Formula  Space group  Method  Calculated electronic band gap [eV]
Mn2STe  No. 6  HSE06  1.22